Relaxed structures from a DFT study of Li on Ga's site next to Sc on Ga's site in GaN (P63mc)

They can include metastable forms and reference structures, such as a clean host or a free molecule. Learned potentials proposed many of the starting structures, and made any amorphous part.

A periodic cell (Ga76LiN78Sc, charge -2), relaxed in HSE06:
156
Lattice="11.1438 -2.7574 5.1846 -1.592 -8.2721 10.3692 6.3679 -5.5148 -10.3692" pbc="T T T"
N 7.956 -6.577 -8.455
Ga 6.349 -7.383 -7.789
N 6.36 -7.359 -5.827
N 9.545 -7.36 -5.827
N 12.71 -7.35 -5.824
N 4.752 -4.605 -5.81
Ga 6.366 -9.193 -5.183
Ga 4.772 -6.435 -5.186
Ga 7.952 -6.436 -5.184
Ga 11.136 -6.434 -5.192
N 6.375 -9.193 -3.243
N 9.557 -9.192 -3.235
N 12.731 -9.193 -3.233
N 15.911 -9.198 -3.228
N 4.777 -6.441 -3.228
N 7.954 -6.443 -3.226
N 11.128 -6.432 -3.233
N 3.182 -3.678 -3.23
N 6.359 -3.675 -3.236
Ga 7.957 -10.109 -2.594
Ga 11.144 -10.112 -2.594
Ga 14.329 -10.11 -2.599
Ga 6.366 -7.367 -2.581
Ga 9.545 -7.354 -2.592
Ga 12.722 -7.351 -2.598
Ga 15.903 -7.331 -2.613
Ga 4.776 -4.6 -2.597
Ga 7.953 -4.597 -2.609
Ga 4.782 -10.115 -2.544
N 7.974 -10.095 -0.65
N 4.779 -10.017 -0.663
N 6.458 -12.917 -0.61
N 11.15 -10.109 -0.639
N 14.325 -10.115 -0.642
N 12.729 -7.354 -0.639
N 3.169 -7.336 -0.635
N 6.387 -7.34 -0.632
N 9.557 -7.347 -0.639
N 4.785 -4.608 -0.64
N 7.966 -4.59 -0.649
N 11.148 -4.593 -0.641
N 3.209 -1.873 -0.646
Ga 11.162 -11.95 0.001
Ga 14.336 -11.953 0.003
Li 4.746 -11.932 -0.018
Ga 7.976 -11.948 -0.031
Ga 3.215 -9.211 -0.008
Ga 6.343 -9.215 -0.009
Ga 9.552 -9.189 -0.002
Ga 12.739 -9.191 0
Ga 4.78 -6.45 -0.007
Ga 7.963 -6.427 -0.002
Ga 11.145 -6.43 -0.001
Ga 14.323 -6.435 -0.001
Ga 3.193 -3.692 -0.003
Ga 6.372 -3.679 -0.005
Ga 1.598 -0.93 -0.031
N 8.083 -11.877 1.914
N 14.336 -11.949 1.943
N 9.554 -3.679 1.938
N 9.551 -14.707 1.951
N 4.682 -11.898 2.031
N 11.182 -11.944 1.954
N 3.161 -9.162 1.957
N 6.373 -9.188 1.959
N 9.575 -9.163 1.952
N 12.743 -9.188 1.953
N 1.582 -6.43 1.954
N 4.78 -6.441 1.954
N 7.964 -6.427 1.954
N 11.151 -6.428 1.951
N 3.199 -3.711 1.953
N 6.373 -3.676 1.951
Sc 6.345 -12.855 2.475
Ga 9.586 -12.856 2.583
Ga 12.76 -12.873 2.599
Ga 4.749 -10.112 2.572
Ga 7.982 -10.084 2.58
Ga 11.152 -10.108 2.589
Ga 14.332 -10.121 2.601
Ga 6.373 -7.361 2.587
Ga 12.737 -7.351 2.594
Ga 3.177 -7.346 2.59
Ga 9.559 -7.337 2.592
Ga 1.589 -4.598 2.589
Ga 4.79 -4.609 2.591
Ga 7.971 -4.587 2.6
Ga 11.142 -4.586 2.589
Ga 3.189 -1.871 2.582
Ga 6.376 -1.833 2.596
N 14.245 -15.671 4.519
N 9.555 -12.866 4.544
N 12.735 -12.866 4.548
N 1.588 -10.108 4.546
N 7.96 -10.108 4.544
N 11.14 -10.11 4.545
N 6.366 -7.356 4.545
N 9.55 -7.357 4.546
N 12.731 -7.352 4.548
N 3.179 -7.344 4.548
N 1.592 -4.596 4.543
N 4.778 -4.599 4.545
N 7.952 -4.616 4.549
N 11.134 -4.608 4.534
N 6.37 -12.872 4.595
N 4.769 -10.091 4.559
Ga 12.764 -14.722 5.173
Ga 7.958 -11.951 5.184
Ga 11.154 -11.955 5.182
Ga 4.766 -11.947 5.155
Ga 3.181 -9.187 5.183
Ga 6.362 -9.195 5.179
Ga 9.55 -9.194 5.181
Ga 12.733 -9.19 5.184
Ga 1.586 -6.433 5.195
Ga 4.777 -6.436 5.181
Ga 7.957 -6.437 5.183
Ga 11.139 -6.428 5.183
Ga 3.186 -3.679 5.181
Ga 6.376 -3.671 5.176
Ga 9.554 -3.639 5.173
N 12.695 -14.703 7.139
N 7.961 -11.947 7.143
N 11.137 -11.946 7.138
N 3.181 -9.189 7.138
N 6.368 -9.194 7.139
N 9.546 -9.201 7.135
N 11.126 -6.465 7.136
N 1.592 -6.432 7.14
N 4.778 -6.435 7.134
N 7.956 -6.441 7.138
Ga 9.551 -12.867 7.775
Ga 12.736 -12.869 7.768
Ga 1.589 -10.109 7.779
Ga 4.771 -10.113 7.771
Ga 7.957 -10.113 7.78
Ga 11.14 -10.112 7.778
Ga 3.181 -7.351 7.778
Ga 6.367 -7.356 7.775
Ga 9.542 -7.368 7.779
Ga -0.005 -7.348 7.856
N 4.783 -10.114 9.726
N 7.966 -10.107 9.729
N 11.143 -10.109 9.729
N 3.229 -7.356 9.721
N 6.382 -7.355 9.723
N 9.555 -7.36 9.728
Ga 7.962 -11.945 10.367
Ga 11.145 -11.943 10.378
Ga 3.184 -9.191 10.36
Ga 6.372 -9.192 10.37
Ga 9.555 -9.194 10.395
N 11.145 -11.945 12.324
N 6.368 -9.188 12.311
N 9.558 -9.195 12.331
Ga 7.964 -10.108 13.007
